Simulation summary

Ga₂Pd₃ [Pnma] by DFT (PBE) → theoretical density 10.03 g cm⁻³, energy above the convex hull of competing phases 34 meV/atom, energy of cohesion 3.88 eV per atom, N(EF) 0.32 per eV per atom
Na5AuSb2 [P63/mmc] by HSE06 hybrid DFT → calculated band gap Eg 0.7 eV